With DFT-LDA, we obtain for hexagonal SrHgPb [P6_3mc] a formation energy of -0.59 eV per atom.
With r2SCAN meta-GGA, we obtain for hexagonal AlRhO3 [P6_3/mmc] a formation energy with respect to competing phases of -19 meV/atom.
With PBEsol, for the best-conducting or the mean polarisation, we obtain for ScTiB2Cl2 [P3m1] (wavelength: 633, thickness: 10) an E_pl of the lowest plasmon mode (best-conducting or average polarization) of 21.32 eV and an interband onset energy (interband ε₂ = 1, best-conducting or average polarisation) of 0.56 eV.
With DFT (PBE), we obtain for trigonal ZnSnTeO6 [P312] an atomic volume of 12.2 Å^3/atom.
Calculations on CuScTe2 [P3m1] with r2SCAN meta-GGA yield an average electron effective mass of 0.60 mₑ.
Calculations on triclinic BiAlB2S6 [P1] with r2SCAN, of the electrons alone, at long wavelengths yield an optical birefringence of 0.406 and a real part of the refractive index of 2.265.
With r2SCAN meta-GGA, we obtain for KLuHfSe4 [P2/m] a formation energy of -1.81 eV per atom.
With r2SCAN+rVV10, we obtain for tetragonal HfSI [P4_2/mmc] a net magnetic moment μ of 0.00 μB/atom.